HSE06 hybrid DFT run on Zr2InN (P63/mmc), +0.8% biaxial strain in the (0001) plane finished: cell volume per atom = 17.5 Å³/atom
DFT (PBEsol) run on Hf2VB6 (P6/mmm) finished: cell volume per atom = 9.2 Å³/atom